First-principles data

hafnium zirconate (HfZrO4) (Pc, No. 7), nitrogen interstitial, polar orthorhombic phase, Hf and Zr in alternate (001) planes, charge +2, spin 1/2, about C1 symmetry, nucleus: Zr with 6 O at 2.06 to 2.25 Å and 1 N at 2.16 Å, 2.16 Å from the atom with the most spin / PBEsol on HSE06 geometries / quadrupole coupling eQVzz/h of ⁹¹Zr: -39.0 MHz / net spin on the atom (in its Voronoi cell): 0.000 electrons
monoclinic zirconium oxide (P21/c, No. 14), substitutional germanium impurity at the zirconium site, charge +1, spin 1/2, about C1 symmetry, nucleus: Zr with 7 O at 2.02 to 2.29 Å, 2.14 Å from the atom with the most spin / r²SCAN on HSE06 geometries / quadrupole coupling eQVzz/h of ⁹¹Zr: -23.6 MHz / net spin on the atom (in its Voronoi cell): -0.014 electrons
α-quartz silicon(IV) oxide, pair made of a substitutional zirconium impurity at the silicon site and a silicon vacancy defect, charge -1, spin 1/2, about C1 symmetry, nucleus: Zr with 6 O at 1.96 to 2.42 Å, part of the defect, 2.42 Å from the atom with the most spin / r²SCAN on HSE06 geometries / quadrupole coupling eQVzz/h of ⁹¹Zr: -59.9 MHz / net spin on the atom (in its Voronoi cell): -0.005 electrons